Computed values

Sr on Zr's site next to Ta on Zr's site in monoclinic ZrO2 (P21/c) (charge 0, spin 1/2, about C1 symmetry, nucleus: Zr with 7 O at 2.03 to 2.47 Å, 2.04 Å from the atom with the most spin) was studied in PBEsol on HSE06 geometries (remark: this charge is never the stable one; the isotropic part is numerically unsure by about 3 MHz; the isotropic part lacks core polarization), where its a_iso(⁹¹Zr) equals 9.84 MHz. A defect pair of the hafnium vacancy and a tungsten-for-hafnium substitution in HZO (HfZrO₄) (Pc, #7) (polar orthorhombic phase, Hf and Zr in alternate (001) planes, charge -3, spin 1/2, about C1 symmetry, nucleus: Zr with 7 O at 1.94 to 2.46 Å, 3.87 Å from the atom with the most spin) was studied in r²SCAN on HSE06 geometries (remark: hardly checked against measurements for such a metal; the isotropic part is numerically unsure by about 3 MHz; the isotropic part lacks core polarization; in a test radical the isotropic part was over 25% off the all-electron value), where its a_iso(⁹¹Zr) equals -5.35 MHz. Within r²SCAN on HSE06 geometries, a lanthanum-for-zirconium substitution in zirconium orthosilicate (ZrSiO₄) (I4₁/amd, #141) (charge +1, spin 1, about C1 symmetry, nucleus: Zr with 8 O at 2.05 to 2.31 Å, 2.11 Å from the atom with the most spin) (remark: the defect's images may have set the spin's place; the isotropic part is numerically unsure by about 3 MHz; the isotropic part lacks core polarization; in a test radical the isotropic part was over 25% off the all-electron value) is found to have an a_iso(⁹¹Zr) of 4.48 MHz. A defect pair of a zirconium-for-hafnium substitution and an indium-for-hafnium substitution in baddeleyite-type hafnium dioxide (charge +1, spin 1, about C1 symmetry, nucleus: Zr with 7 O at 2.04 to 2.22 Å, part of the defect, 2.15 Å from the atom with the most spin) was studied in DFT-HSE06 (remark: the isotropic part is numerically unsure by about 3 MHz; the isotropic part lacks core polarization), where its a_iso(⁹¹Zr) equals 5.18 MHz.